## monoclinic Pt7TiSi8 (space group Pm), neutral Ti-on-Pt antisite defect (site 3 of 7), 32-atom cell, from the pure elements
DFT (r2SCAN) results
energy of formation: 0.4 eV

## orthorhombic MoTi3Si4 (space group Pmmm), neutral missing Ti atom (site 1 of 3), under -1.5% of biaxial strain in the (010) plane (on the ordered crystal's own axes), 32-atom cell, from the pure elements
DFT (r2SCAN) results
energy of formation: 1.6 eV